First-principles data

- a-InGaZnO₄ at a low density of 4.75 g/cm³, O atom (bonded to 2 Ga and 1 Zn; 2.87 Å from the defect) at an O vacancy holding one H (charge +1; as H on metal; the missing O was bonded to 2 In, 1 Ga and 1 Zn; nearest metals Ga at 2.0 Å, In at 2.0 Å, In at 2.5 Å, Zn at 2.8 Å and Zn at 3.5 Å): r²SCAN (remark: not checked against measurements; a learned potential made the glass; without the cell's charged background, about 0.2 eV higher per unit of positive charge; with the core hole its sign may differ) initial-state O 1s binding-energy shift (relative to its element's mean in the defect-free film) 0.63 eV, initial-state O 1s binding-energy shift (relative to the same atom without the defect) 0.06 eV
- amorphous In-Zn oxide (In:Zn = 5:1), O atom (bonded to 4 In; 3.57 Å from the defect) at interstitial H (charge -1; as H on metal; nearest metals In at 1.9 Å, In at 2.0 Å, In at 2.2 Å, In at 3.2 Å and Zn at 3.3 Å): LAK on r²SCAN geometries (remark: such values missed their lab check; a learned potential made the glass; usually not the lowest form at this charge) quadrupole coupling C_Q of ¹⁷O 2.50 MHz
- amorphous indium gallium zinc oxide with an atomic ratio of In:Ga:Zn = 1:1:4, Zn atom (with a share of the trapped electrons; neighbours O at 1.97, 2.05 and 2.07 Å; nearest metal Zn at 2.50 Å; 1.58 Å from the defect) at an O vacancy holding one H (charge -1; as H on metal; the missing O was bonded to 4 Zn; nearest metals Zn at 1.1 Å, Zn at 1.6 Å, Zn at 2.2 Å, Zn at 3.2 Å and Zn at 3.3 Å): r²SCAN (remark: a learned potential made the glass; metals trap two of the electrons, and in HSE06 such forms are almost never as stable as charge +1; includes a lasting rearrangement of the glass) gain of s electrons in the atom's sphere (relative to the same atom without the defect) 0.04
- polar orthorhombic (Pca21) Hf0.5Zr0.5O2 with Sc on 12.5% of the cation sites and Ta on 12.5% of the cation sites, stress-free, one quasi-random Hf12Zr12Sc4Ta4O64 cell: LDA (remark: not checked against measurements) lattice constant a 5.175 Å, lattice constant b 4.967 Å, lattice constant c 4.991 Å
- wurtzite ZnO (P63mc), Cu on Zn's site next to a vacancy of Zn, charge +1, spin 2, about C1 symmetry, nucleus: O with 3 Zn at 1.90 to 1.91 Å, 3.77 Å from the atom with the most spin: HSE06 (remark: the ground state is unsure; sensitive to the k-mesh) isotropic ¹⁷O hyperfine coupling a -2.85 MHz, axial ¹⁷O hyperfine coupling b (A∥ = a + 2b) -2.78 MHz, quadrupole coupling eQVzz/h of ¹⁷O 2.20 MHz, field-gradient asymmetry η 0.05, net spin on the atom (in its Voronoi cell) 0.069 electrons, net s spin on the atom (in its PAW sphere) 0.002 electrons
- interstitial O₂ molecule in a-InGaO with In:Ga = 1:2, Fermi level at the CBM, referenced to gas-phase O₂: DD-PBE0 (remark: a learned potential made the glass; not checked against measurements, and a related check on crystals missed; without dispersion) standard deviation over sites beside voids of the formation energy (charge 0) 0.34 eV, standard deviation over sites beside voids of the formation energy (charge -1) 0.24 eV, standard deviation over sites beside voids of the formation energy (charge -2) 0.33 eV
- TaSi₂ (tantalum disilicide) (P6₂22, No. 180), paired Ta and Si vacancies: RPBE (remark: the same calculation in r2SCAN missed its lab check on diffusion in compounds; a lower path may exist) migration barrier (in the basal plane) 2.75 eV, activation energy of diffusion, formation plus migration (in the basal plane, stoichiometric crystal at 300 °C) 6.27 eV, migration barrier (along c) 2.75 eV, activation energy of diffusion, formation plus migration (along c, stoichiometric crystal at 300 °C) 6.27 eV
- the aqueous equilibrium [HfF3(OH)3]²⁻ + HF ⇌ [HfF4(OH)2]²⁻ + H2O: r²SCAN-D4/SMD//B3LYP-D4 with 12 explicit outer waters (remark: not checked against measurements, and ωB97M-V/SMD's mean absolute error on binding constants is 1.8 log units) log10 of the equilibrium constant at 25 °C 8.7
- Ni(Me-amd) adsorbed on Ni-terminated δ-Ni2Si(100) (axes b < a < c), Me-amd: N,N'-dimethylacetamidinate: optB88-vdW//rev-vdW-DF2 (remark: the same calculation in rev-vdW-DF2 missed its lab check) formation energy (against Ni(s), CH4(g), NH3(g) and H2(g)) 2.76 eV
- heterostructure of monolayer GaS on polar monolayer CuInP₂S₆, √3×√3/1×1 supercell, twist angle 30°, polar layer strained to match, its polarization pointing away from GaS, which is on its Cu-free side: optB86b-vdW (remark: not checked against measurements) interlayer binding energy 19.04 meV/Å², interlayer spacing between the facing atomic planes 3.150 Å, electrostatic potential step (vacuum above minus below) -0.413 V
- β-Ga2O3 (C2/m), Al on Ga's site next to interstitial O, charge -1, spin 1/2, on the Ga site with 6 O at a mean 2.00 Å, about C1 symmetry, nucleus: O with 3 Ga at 1.87 to 1.93 Å and 1 O at 2.13 Å, 2.13 Å from the atom with the most spin: r²SCAN on HSE06 geometries (remark: this charge is never the stable one) quadrupole coupling eQVzz/h of ¹⁷O 2.60 MHz, net spin on the atom (in its Voronoi cell) 0.176 electrons
- fluorinated monoclinic HfO2(-111), with 18.3 F per nm², N atom (bonded to 2 C, and to Hf of the surface) of intact adsorbed pyridine, coverage 0.76 per nm²: r²SCAN on r²SCAN+rVV10 geometries (remark: the surface is metastable, as it has a lower form; a bond of the surface opens) Bader charge of N (ground state) -1.36 e, Bader charge of N (with the core hole, counting its charge) -1.22 e, adsorbate's gain of Bader electrons with the core hole (which overstates the charge transfer) 0.16
- SnH₂⁻ formation through loss of neutral C₂H₄ in DEA to gaseous SnH₂(C₂H₄): r²SCAN-D4//ωB97X-D3(BJ) (remark: not checked against measurements) thermochemical threshold energy at 0 K -0.66 eV
- Si(111), with one CH3 on each top Si atom, etch step (*Si)3Si(CH3) + HF(g) + H2O(g) → (*Si)2SiF(CH3) + *SiH + H2O(g) (HF breaking the Si-Si back bond, with H2O as the proton's relay), 1.15 nm² cell: r²SCAN+rVV10 (remark: its k-points omit Γ, so the gap may be too wide) lowest unoccupied level of the slab (after the step, with any gaseous product gone, relative to vacuum) -2.78 eV
- Mo(110) surface with a 1/2 ML (2×1) oxygen overlayer in threefold sites, Br atom (bonded to 3 Mo of the surface) of reacted HBr (split into Br (on Mo) and H (on Mo)), adsorbed at an areal density of 0.89/nm²: r²SCAN ΔSCF on r²SCAN+rVV10 geometries (remark: other products may be lower) core-level Br 3d5/2 binding energy (from the Fermi level, calibrated to one measured line) 69.12 eV
- H:GaP(001)-2×2, reaction In(CH3)3(g) + H* → In(CH3)2* + CH4(g) (exchange with a surface group; the molecule's C atom bonds to the surface group's H atom, and the rest of the molecule stays on the surface) at a surface P atom, one H adsorbed on each dimer, 1.18 nm² slab cell: transition-state theory on ωB97M-V//r²SCAN+rVV10 (remark: not checked against measurements) log10 of the rate of crossing the barrier in s⁻¹ (from the gas at 1 Torr, per free site, 400 °C) -1.3, log10 of the rate of crossing the barrier in s⁻¹ (from the gas at 1 Torr, per free site, 550 °C) -1.0, log10 of the rate of crossing the barrier in s⁻¹ (from the gas at 1 Torr, per free site, 700 °C) -0.8, log10 of the rate constant of crossing the barrier in s⁻¹ (from the adsorbed state, 400 °C) 4.3, log10 of the rate constant of crossing the barrier in s⁻¹ (from the adsorbed state, 550 °C) 5.8, log10 of the rate constant of crossing the barrier in s⁻¹ (from the adsorbed state, 700 °C) 6.8
- Ca,O-codoped wurtzite Al₀.₇₅Sc₀.₂₅N with 2.08% of the cation sites occupied by Ca and 2.08% of the anion sites by O, stress-free, Al₃₅Sc₁₂CaN₄₇O SQS supercell, one configuration: LDA longitudinal sound speed along c at open circuit 9.02 km/s
- gas-phase reaction Ti(NEtMe)4 + HF → TiF(NEtMe)3 + HNEtMe: r²SCAN-D4//PBE0-D3(BJ) (remark: not checked against measurements) reaction enthalpy at 298 K -123.2 kJ/mol
- bare InP(110), reaction Mg (adatom) + In (top layer) → Mg (top layer) + In (adatom) (an adatom's exchange into the top layer), 1.47 nm² surface cell: HSE06-D3(BJ)//r²SCAN+rVV10 (remark: not checked against measurements) reaction energy -0.72 eV
- adsorbate-free W(110) against non-crystalline Si₃N₄ with 4.3 NH₂ and 4.3 NH per square nanometre, initial uptake of bis(ethylbenzene)molybdenum after the inhibitor bis(dimethylamino)dimethylsilane (100 Pa; a full layer wherever it stays), gas-phase precursor at a pressure of 10 Pa: transition-state theory on rev-vdW-DF2//r²SCAN+rVV10 (no better than guessing on published processes) (remark: this method missed its lab check on sticking probabilities; first steps on ideal surfaces, not a film's selectivity; one patch of a glass that a learned potential made; the slab has a lower form; this approach missed its lab check on selectivity; uptake on Si3N4 is rough; uptake on W(110) is rough) log10 of the uptake rate on W(110) over that on Si3N4 (150 °C) 7.5, log10 of the uptake rate on W(110) over that on Si3N4 (250 °C) 6.1, log10 of the uptake rate on W(110) over that on Si3N4 (350 °C) 5.1
- the gas-phase dissociation Ge(OMe)⁺ → Ge + OCH3⁺ (rearranged): ωB97M-V//ωB97X-D3(BJ) (remark: not checked against measurements; an atom's spin-orbit lowering may be too small) dissociation energy at 0 K 4.38 eV
- yttrium-doped Hf₀.₅Zr₀.₅O₂ in the polar Pca2_1 phase, Y on 12.5% of cation sites with compensating V_O on 3.12% of O sites, (111)-oriented film, ε = +2% (biaxial), one Hf₁₄Zr₁₄Y₄O₆₂ special quasirandom structure, monodomain, x1 along the long cell axis, x3 along P referenced to fluorite: r²SCAN+rVV10 (remark: the polar phase is strongly distorted) clamped-ion piezoelectric constant e33 0.47 C/m², internal-strain part of the piezoelectric constant e33 -0.86 C/m², clamped-ion elastic constant C33 413 GPa
- SiO₂ (amorphous, 4.1 surface OH per nm²), N atom (in C6H16HfN2; bonded to 2 C and Hf; one of 2 alike) of the adsorbed product of the step O-H* + O-Hf(NEtMe)3* → (O)2Hf(NEtMe)2* + HNEtMe (earlier: Hf(NEtMe)4 binds at O-H and loses NEtMe as HNEtMe), adsorbed at an areal density of 0.69/nm²: PBEsol ΔSCF on r²SCAN+rVV10 geometries (remark: its lab check passed, but had no case like this; one small patch, and a learned potential made the glass; the surface is metastable, as it has a lower form; the product may have lower forms) core-level N 1s binding energy (from the vacuum level of the adsorbate-free surface, calibrated to one measured line) 403.40 eV
- bare TiN(100) surface, O atom (bonded to O, and to Ti of the surface; one of 2 alike) of intact adsorbed O3, adsorbed at an areal density of 0.86/nm²: r²SCAN ΔSCF on r²SCAN+rVV10 geometries (remark: not checked against measurements; at best metastable, as a reacted form is lower) core-level O 1s binding-energy shift (relative to O bonded to O in gaseous O3, after adding the adsorbate-free surface's work function) -8.10 eV, initial-state part of the O 1s shift (relative to O bonded to O in gaseous O3, after adding the adsorbate-free surface's work function) -3.68 eV, final-state (screening) part of the O 1s shift (relative to O bonded to O in gaseous O3, after adding the adsorbate-free surface's work function) -4.42 eV
- amorphous Al2O3 with 7.2 OH per nm², F atom (bonded to B; accepting an H bond from O; one of 3 alike) of intact adsorbed BF3, coverage 0.90 per nm²: r²SCAN ΔSCF on r²SCAN+rVV10 geometries (remark: not checked against measurements; one small patch, and a learned potential made the glass; the surface is metastable, as it has a lower form; a bond of the surface opens) core-level F 1s binding-energy shift (relative to F bonded to B in gaseous BF3) -3.46 eV, initial-state part of the F 1s shift (relative to F bonded to B in gaseous BF3) -2.01 eV, final-state (screening) part of the F 1s shift (relative to F bonded to B in gaseous BF3) -1.45 eV
- S on Cu sites at the (211) twin boundary in θ-CuAl₂, one impurity atom per 0.74 nm²: r²SCAN (remark: not checked against measurements; the solute relaxes over 1 Å off that site) segregation energy from a substitutional site in bulk CuAl2 (negative if bound) (most stable site) -0.50 eV
- 4H-SiC(0001̄) with bilayer-height steps and H termination away from the reaction site, reaction SiH3CH3(g) → SiH2CH3* + H* (dissociative adsorption; SiH2CH3 goes to the C atom and H to the Si atom) at an atom of a step's edge and a top atom bonded to it (bare Si and bare C), 2.62 nm² surface cell: ωB97M-V//r²SCAN+rVV10 (remark: r2SCAN+rVV10 missed its lab check on barriers) activation barrier (from the adsorbed state) 0.26 eV, transition-state energy (relative to the separated reactants) -0.29 eV, reverse barrier 3.04 eV, overall barrier (largest rise from any state to a later one) 0.26 eV
- Si3≡C• dangling bond near the Al₂O₃/4H-SiC(0001) interface, 0.9 Å into the 4H-SiC from interface 2, the C face, (000-1), of 4H-SiC against Al2O3, total charge +1, reaction: among the atoms of C-H + H in a bond of the channel, a step that breaks C-Si, C-H and Al-H and forms C-H and C-Al: r²SCAN (remark: one path at one site in one model; the reactants have a lower arrangement; the products have a lower arrangement; the same calculation in HSE06 missed its lab check) reaction energy (final less initial state) 1.02 eV
- Ge–Ge bond-breaking reaction between water and Ge(SiH₃)₂(OH)-GeH₃ (a cluster representing SiGe) under aqueous conditions, in neat water with 3 additional explicit waters, associative route: ωB97M-V/C-PCM//B3LYP-D4 (remark: this method missed its lab check) Gibbs energy of the reactant complex relative to the separated reactants (25 °C) 18.3 kJ/mol, Gibbs energy of the first intermediate relative to the separated reactants (adduct, 25 °C) 139.2 kJ/mol, Gibbs energy of the second transition state relative to the separated reactants (Ge-Ge breaks, 25 °C) 152.9 kJ/mol, Gibbs energy of the second intermediate relative to the separated reactants (with the bond broken and a new group on the center, 25 °C) 150.3 kJ/mol, Gibbs energy of the third intermediate relative to the separated reactants (with the bond broken and a new group on the center, 25 °C) 136.2 kJ/mol, Gibbs energy of the product complex relative to the separated reactants (25 °C) 23.0 kJ/mol
- the gas-phase dissociative ionization e⁻ + WCl4(NH2) → WCl3(NH2)⁺ + Cl + 2 e⁻: ωB97M-V//ωB97X-D3(BJ) (remark: not checked against measurements) thermochemical threshold energy at 0 K 10.72 eV
- solid Al2(C2H6NO)2(Et)4 (C2H6NO has SMILES NCC[O-]), crystalline molecular solid, P21/c symmetry, primitive-cell Z = 2: r²SCAN-D4//rev-vdW-DF2 (remark: the same calculation in rev-vdW-DF2 missed its lab check on differences between like compounds; melting and decomposition are ignored; this method overstates metal-organics' vapor pressures, on average over tenfold) log10 of the vapor pressure in Pa (25 °C) -6.3, log10 of the vapor pressure in Pa (150 °C) 1.1, log10 of the vapor pressure in Pa (200 °C) 2.9, log10 of the vapor pressure in Pa (250 °C) 4.4, sublimation temperature at a vapor pressure of 1 Torr 451 K
- antipolar orthorhombic (Pbca) ZrO2 with Si on 6.25% of the cation sites, clamped to the polar phase's (001) plane at -3% biaxial strain, in its own lowest orientation, one quasi-random Zr30Si2O64 cell: HSE06 on r²SCAN+rVV10 geometries (remark: not checked against measurements) energy relative to the polar Pca21 film -10.4 meV per formula unit